crystal & symmetry & system & functional & remark & result \\
\hline
PbFAt & P4/nmm & 2D sheet, 1-layer & r²SCAN+rVV10 & - & ΔH_f -1.68 eV atom⁻¹ \\
CaPd₃S₄ & Pm3̄n & N atom occupying a S lattice site, 1 of 16 replaced & r2SCAN & - & net spin magnetization integrated over the cell 1 Bohr magnetons; max. atomic spin moment m_s 0.610 Bohr magnetons \\
Hf2Ti3VN6 & Pm & neutral Hf-on-Ti antisite (site 2 of 3), 24-atom cell, from the pure elements & MACE-MPA-0 (machine-learned potential) & - & ΔE_f -0.03 eV \\
Pb₄SSe₂Te & R3m & (112̄0)-oriented surface, t_film = 6.5 Å & HSE06 & - & calculated minimum direct band gap 1.325 eV \\
Y₅Bi₄Se & I4/m & (100)-oriented surface, t_film = 9.7 Å & vdW-DF-cx & doubtful & near-Fermi-level density of states (DOS, window half-width ≈ 0.2 eV) 0.402 states/eV per atom \\
NbPd₆Cu & P4/mmm & neutral Nb monovacancy, 32-atom host supercell, chemical potentials taken from the elemental phases & HSE06 & doubtful: it includes the strain energy of another functional's geometry & ΔE_f 4.14 eV \\
Ga3Al3P5As & P2 & neutral P-on-Al antisite (next to 1 As and 3 P), 24-atom cell, from the pure elements & HSE06 & doubtful: it includes the strain energy of another functional's geometry & ΔE_f 3.62 eV \\
K₂LiAgSe₂ & P4̄m2 & - & r2SCAN & - & shear modulus (VRH average) 15.00 GPa; aggregate Young's modulus Y (VRH) 38.52 GPa; mixing energy relative to KAgSe and KLiSe in the P4/nmm structure -2.555 meV per atom; ν (Hill average) 0.284; longitudinal sound velocity v_l (polycrystalline) 3.605 km s⁻¹; isotropic aggregate V_S 1.978 km s⁻¹ \\